Computed values

B2GP-PLYP-D3(BJ)//ωB97X-D3(BJ) gives the gas-phase dissociation YMeCl2 → YCl2 + CH3 (remark: not checked against measurements) a 0 K bond dissociation energy of 2.78 eV.
r2SCAN-D4//ωB97X-D3(BJ) predicts that the gas-phase dissociation CuCp(py) → Cu(py) + Cp (py: pyridine) (remark: not checked against measurements) has a 0 K bond dissociation energy of 3.31 eV.
PBE0-D3(BJ)//ωB97X-D3(BJ) predicts that the gas-phase dissociation ZrCp2Me2 → ZrCp2Me + CH3 (remark: not checked against measurements) has a 0 K bond dissociation energy of 2.52 eV.
ωB97M-V//ωB97X-D3(BJ) gives the gas-phase dissociation OsI2 → OsI + I (remark: not checked against measurements; includes a large, rough spin-orbit shift) a 0 K bond dissociation energy of 2.90 eV.
CCSD(T)//ωB97X-D3(BJ) gives the gas-phase dissociation TiI4 → TiI3 + I (remark: not checked against measurements; some of this molecule's thresholds have a large triples correction) a 0 K bond dissociation energy of 2.61 eV.
r2SCAN-D4//ωB97X-D3(BJ) gives the splitting of a free TiHF molecule into neutral TiF and H fragments (remark: not checked against measurements) a 0 K bond dissociation energy of 2.74 eV.
PBE0-D3(BJ)//ωB97X-D3(BJ) predicts that the gas-phase dissociation nBuNH2 → nBu + NH2 (parent molecule: butylamine) (remark: not checked against measurements) has a 0 K bond dissociation energy of 3.50 eV.
B2GP-PLYP-D3(BJ)//ωB97X-D3(BJ) gives the gas-phase dissociation POI2 → POI + I (remark: not checked against measurements) a 0 K bond dissociation energy of 0.62 eV.